With DD-PBE0 on HSE06 geometries, we obtain for Mo$_{i}$ in diamond cubic Si [Fd$\bar{3}$m, No. 227] (charge +1, spin 1/2, about C3v symmetry, nucleus: Si with 4 Si at 2.34 to 2.46 Å and 1 Mo at 2.44 Å, 2.44 Å from the atom with the most spin, mean of 3 alike) (remark: sensitive to the k-mesh; the isotropic part lacks core polarization) an isotropic hyperfine interaction with the ²⁹Si nucleus of 5.01 MHz and an anisotropic HF interaction constant b for ²⁹Si (defined by A∥ = a + 2b) of -1.89 MHz. Calculations on an O vacancy near the interface of amorphous Al2O3 on bixbyite In2O3(001) (2.5 Å into the bixbyite In2O3 from interface 2, total charge 0, reaction: the O vacancy + H2 → 2 H on its cations) with r2SCAN (remark: one path at one site in one model; only H's modes are counted; not checked against measurements) yield a ZPE correction to E$_a$,fwd with ordinary hydrogen (protium) of -0.121 eV, a ZPE correction to the forward barrier (D) of -0.086 eV, a ZPE(transition state) − ZPE(final state) for hydrogen of -0.065 eV, a zero-point shift of the backward barrier, ²H of -0.046 eV, a reaction ZPE change, products minus reactants, with ¹H of -0.056 eV and a ZPE correction to the reaction energy (D) of -0.040 eV. With r²SCAN on HSE06 geometries, we obtain for Cu$_{i}$ in alpha-quartz SiO$_2$ [P3$_2$21, No. 154] (charge +2, spin 1/2, about C1 symmetry, nucleus: O with 2 Si at 1.63 to 1.67 Å, 2.4 Å from the atom with the most spin) (remark: the sign means little, as η is near 1) a ¹⁷O C$_Q$ of -4.52 MHz. Calculations on Ca$_5$Si$_3$ [I4/mcm, No. 140] (structure optimized with r2SCAN) with HSE06 + Boltzmann transport with a constant relaxation time (remark: the same calculation in r2SCAN missed its lab check on Hall coefficients for a constant mean free path; the structure isn't fully relaxed; its Fermi surface is small, so slight doping could change this greatly; the mean Hall coefficient's sign depends on the scattering that is assumed) yield a weak-field ordinary Hall coefficient at 295 K with the magnetic field along the a axis of -221 ×10⁻¹⁰ m³/C, a weak-field ordinary Hall constant at 295 K for a c-axis field (positive if hole-like) of -356 ×10⁻¹⁰ m³/C and a directional mean of the ordinary Hall coefficient for ω$_{cτ}$ ≪ 1 at 295 K (R$_H$ < 0 for electrons) of -266 ×10⁻¹⁰ m³/C.